DFT results

Calculations on Na substituting for Ca in CaCd2 (P63/mmc) (1 in 12) with r²SCAN+SOC yield a density of states within about 0.4 eV of the Fermi energy of 0.427 states/eV per atom.
With DFT-LDA, we obtain for Zr3Co2Au (P4/mmm) (remark: doubtful: the cells may be in different spin or electronic states, so their differences needn't come from the stated change) a density of states within about 0.4 eV of the Fermi energy of 1.064 states/eV per atom.